1. amorphous indium-zinc oxide (2:1 In:Zn), O atom (bonded to 2 In and 1 Zn; to 3 In and 1 Zn without the defect; 3.34 Å from the defect) at interstitial H (charge -1; as a hydroxyl; nearest metals Zn at 2.4 Å, In at 2.6 Å, In at 2.7 Å, Zn at 2.8 Å and In at 2.9 Å): r2SCAN (remark: not checked against measurements; a learned potential made the glass; it may ionize in a larger cell; metals trap two of the electrons, and in HSE06 such forms are almost never as stable as charge +1; includes a lasting rearrangement of the glass; without the cell's charged background, about 0.2 eV higher per unit of positive charge; with the core hole its sign may differ) O 1s binding energy shift in the initial-state approximation, relative to the O mean in the pristine film 0.09 eV, O 1s binding energy shift without final-state effects, relative to the same atom in the absence of the defect 0.18 eV